Formula; Space group; System; Functional; Result; measured
orthorhombic Th3Te; Pbcm; -; r2SCAN; atomic volume 33 Å3/atom; -
orthorhombic InBr (indium monobromide); Cmcm; (010) surface; r2SCAN+rVV10; valence band maximum below the vacuum level 4.4 eV; -
monoclinic Li8Sr3Ca3CuP3N12; P2_1; -; HSE06; computed electronic band gap 3.3 eV; -
orthorhombic Li2ZnGaAlS5; C222; point defect P_{S}; r2SCAN+rVV10, against HSE06's band edges; "depth ΔE of the deepest defect level from the closer of Ec and Ev 1.78 eV; donor ionization energy 2.79 eV; acceptor charge transition level referenced to the VBM 1.78 eV; defect capture barrier Eb (classical) 1.13 eV; E_peak of the acceptor emission 1.66 eV"; -
trigonal Ti15S28; P321; -; r2SCAN+rVV10; computed electronic band gap 0.0 eV; -
tetragonal V2O5 (vanadia); P4/n; -; r2SCAN+U+rVV10; ΔEf -2.3 eV per atom; V2O5 (Pmmn): formation enthalpy -373 kcal/mol (298 K)
CuVO4; Imma; -; r2SCAN; bulk modulus B0 92 GPa; -
SrCa(SO4)2; Amm2; -; r2SCAN+rVV10; ΔEf -2.4 eV per atom; -
rhombohedral InOCl (indium oxide chloride); R3m; -; r2SCAN+rVV10; "mass density 5.19 g cm⁻³; E_hull (compound itself excluded from the hull) 146 meV/atom; E_coh per atom 3.84 eV per atom"; InOCl (Pmmn): density 4.64 g/cm³
rhombohedral NaSc36As32Te8; R-3m; -; r2SCAN+rVV10; atomic volume 22 Å3/atom; -
orthorhombic La17ScZn17GeSi18; Pmm2; -; LDA; "shear elastic modulus 64 GPa; elastic modulus 154 GPa"; -
monoclinic NaAl7O2N6; P2/m; -; r2SCAN; magnetization M 0.0 μ_B/atom; -
orthorhombic ZnO (zinc(II) oxide); Cmmm; (021) surface; r2SCAN; γ_surf 0.9 J m⁻²; -
tetragonal Ba7BiCu4Ir4O24; P-4; -; r2SCAN+U; atomic volume 13 Å3/atom; -
orthorhombic La4Ni3Os; Pmm2; -; r2SCAN; "shear elastic modulus 9 GPa; elastic modulus 26 GPa"; -
hexagonal YZrRe3Os; P6_3mc; (21-30) surface; r2SCAN; vacuum work function 3.7 eV; -